Calculated properties

Co3Mo2Si (P63/mmc, hexagonal) | r2SCAN | average volume per atom 11.9 Å^3/atom
TaCr2 (P63/mmc) | PBE | ΔEf -0.11 eV per atom; vs experiment: TaCr2 (phase not stated): formation enthalpy = -6.45 kcal/mol (298 K)
Rb2WS4 (P21/m) | r2SCAN | crystallographic density Dx 3.60 g/cm^3 | decomposition energy (negative if stable) 9 meV/atom | cohesion energy 4.21 eV per atom
gamma-LiBO2 | the Bethe-Salpeter equation (on r2SCAN's bands) | lowest singlet exciton binding energy from the Bethe–Salpeter equation 0.669 eV | splitting between the lowest singlet and the lowest bright exciton 568 meV | ΔEST 73.1 meV
CuBa4O5 (P21/m, monoclinic) | the learned potential PET-MAD, at its own relaxed structure and not DFT's | V0 (MLIP-relaxed structure) 19.60 Å^3/atom | MLFF-predicted E_form after MLFF relaxation -2.359 eV per atom | MLIP energy above competing phases (MLIP-relaxed structures) 81 meV/atom
TaFeCo2O6 (R3, rhombohedral) | r2SCAN+U | net spin moment 0.00 μB per atom
Cd4Pb3Te2I10 (P-3m1, trigonal), gap: HSE06, wavelength: 589, thickness: 500 | r2SCAN+rVV10 | calculated EP at the smallest direct gap 0.40 eV
wurtzite-stannite SnHgAg2Se4 | r2SCAN+rVV10 | crystallographic density Dx 6.39 g/cm^3 | decomposition energy (negative if stable) 14 meV/atom | cohesion energy 2.93 eV per atom; vs experiment: density = 6.523 g/cm³ (orthorhombic, calculated from X-ray cell)
CsSiO3H (Cc, monoclinic) | r2SCAN+rVV10 | crystallographic density Dx 3.87 g/cm^3 | decomposition energy (negative if stable) -20 meV/atom | cohesion energy 5.13 eV per atom
PbLi4O4 (Cmcm, orthorhombic) | r2SCAN | calculated Eg 1.95 eV
PbCdLa4 (P-6m2, hexagonal) | r2SCAN | net spin moment 0.31 μB per atom
CdNi2Ce2 (P4/mbm, tetragonal) | PBE | average volume per atom 20.7 Å^3/atom